## clean Cu₂O(111) surface, surface Cu atom (bonded to H and O, and to C of the adsorbate; 0.6 Å below the adsorbate-free surface's top heavy atom) beside reacted AlEt3 (split into C4H10Al (on Cu and O) and C2H5O (with O from the slab, with no bond to the surface)), surface coverage 0.81 nm⁻²
HSE06 ΔSCF on r2SCAN+rVV10 geometries results
remark: its lab check passed, but had no case like this; another termination may be more stable; the surface is metastable, as it has a lower form; its calibration, in a metal, may not carry over; other products may be lower; less sure for a transition metal in a compound
EB(Cu 2p3/2) (adsorbate-free surface E_vac = 0, calibrated to one experimental line): 938.21 eV

## bare Cu(111), surface Cu atom (bonded to 9 Cu, and to B and Cl of the adsorbate; 0.1 Å above the adsorbate-free surface's top heavy atom) beside the adsorbed product of the step BCl3 → BCl2* + Cl*, coverage 1.14 per nm²
r2SCAN ΔSCF on r2SCAN+rVV10 geometries results
remark: its lab check passed, but had no case like this; the product may have lower forms
Cu 2p3/2 core-level binding energy relative to EF (calibrated against one experimental peak): 932.69 eV
Cu 2p3/2 relative binding energy (substrate line set to zero): -0.11 eV
Cu 2p3/2 initial-state shift vs. the substrate line: -0.14 eV
Cu 2p3/2 final-state shift vs. the substrate line: 0.03 eV